Calculated properties

With CCSD(T)//ωB97X-D3(BJ), we obtain for dissociative ionization of gas-phase CrO2I2 by electron impact to give CrO2I⁺ + I + 2e⁻ (remark: not checked against measurements; some of this molecule's thresholds have a large triples correction; includes a large, rough spin-orbit shift; a ground state's spin is unsure) a thermochemical threshold energy at 0 K of 12.19 eV. With r2SCAN+rVV10//rev-vdW-DF2, we obtain for CH2* → CH* + H* on the N-terminated ε-TaN(10-11) surface (remark: the same calculation in rev-vdW-DF2 missed its lab check) an activation barrier from the adsorbed reactant of 0.37 eV. With r2SCAN+rVV10, we obtain for Bi(OtBu)3 adsorbed on hydroxylated α-Al2O3(0001), with 15.3 bridging OH per nm² (intact molecule, surface coverage 0.73 nm^-2) (remark: not checked against measurements) an adsorption energy (negative if bound) of -1.74 eV. With PW6B95-D3(BJ)//ωB97X-D3(BJ), we obtain for the gas-phase ligand substitution of HfI4 with SiH3N(CH3)2, giving Hf(N(CH3)2)I3 and releasing SiH3I (remark: not checked against measurements) a reaction enthalpy at 298 K of 15.7 kJ/mol. With r2SCAN-D4//ωB97X-D3(BJ), we obtain for the gas-phase dissociation ZrCl(OMe) → ZrCl + OCH3 (remark: not checked against measurements; a ground state's spin is unsure) a bond dissociation energy at 0 K of 4.99 eV. With optB88-vdW//rev-vdW-DF2, we obtain for the reaction Co(acac)3* + H* → Co(acac)2* + Hacac* on Si-terminated CoSi2(111) (Hacac: acetylacetone (enol), acac: acetylacetonate) (remark: the same calculation in rev-vdW-DF2 missed its lab check; the path may rise further; only an estimate, as no saddle converged) an activation barrier from the separately adsorbed reactants of 0.77 eV. With scalar-relativistic r2SCAN, we obtain for an isolated pair of neutral Ir and Pb atoms (lowest electronic state found) a highest occupied orbital energy (1 Å apart) of -4.84 eV, a highest occupied orbital energy (1.1 Å apart) of -5.09 eV, a highest occupied orbital energy (1.2 Å apart) of -4.63 eV, a highest occupied orbital energy (1.3 Å apart) of -4.10 eV, a highest occupied orbital energy (1.4 Å apart) of -3.77 eV and a highest occupied orbital energy (1.5 Å apart) of -4.41 eV. Calculations on CH3NHCH adsorbed on the Mo(110) surface with rev-vdW-DF2 (remark: this method missed its lab check) yield a formation energy (against CH4(g), NH3(g) and H2(g)) of 0.95 eV. Calculations on the formation of Rh(PF3)2 and CH3Cl from RhCl(PF3)2 and CH3 via gas-phase abstraction with transition-state theory with Eckart tunneling on PW6B95-D3(BJ)//ωB97X-D3(BJ) (remark: not checked against measurements) yield a log10 of the rate constant in cm³ molecule⁻¹ s⁻¹ (100 °C, high-pressure limit) of -15.2, a log10 of the rate constant in cm³ molecule⁻¹ s⁻¹ (200 °C, high-pressure limit) of -14.8, a log10 of the rate constant in cm³ molecule⁻¹ s⁻¹ (300 °C, high-pressure limit) of -14.5 and a log10 of the rate constant in cm³ molecule⁻¹ s⁻¹ (400 °C, high-pressure limit) of -14.2. Calculations on theta-Ga2Cu (P4/mmm, tetragonal) with r2SCAN + Boltzmann transport (remark: this method missed its lab check) yield a phonon-limited resistivity at 373 K (along a) of 8.20 μΩ cm, a phonon-limited resistivity at 373 K (along c) of 12.0 μΩ cm and a phonon-limited resistivity at 373 K (averaged over directions) of 9.16 μΩ cm. With r2SCAN, we obtain for an O atom (bonded to 2 In and 1 Zn; to 2 In, 1 Ga and 1 Zn without the defect; 3.70 Å from the defect) at interstitial H (charge +1; as a hydroxyl; nearest metals Ga at 2.6 Å, In at 2.6 Å, Zn at 2.6 Å, Zn at 2.9 Å and Ga at 3.2 Å) in am-InGaZnO4 (remark: not checked against measurements; a learned potential made the glass; includes a lasting rearrangement of the glass; without the cell's charged background, about 0.2 eV higher per unit of positive charge; with the core hole its sign may differ) an initial-state O 1s binding-energy shift (relative to its element's mean in the defect-free film) of -0.17 eV and an initial-state O 1s binding-energy shift (relative to the same atom without the defect) of -0.16 eV. With optB88-vdW//rev-vdW-DF2, we obtain for the reaction CN* → C* + N* on Al-terminated γ-TiAl(110) (remark: not checked against measurements) a reaction energy (each species adsorbed separately) of -1.41 eV.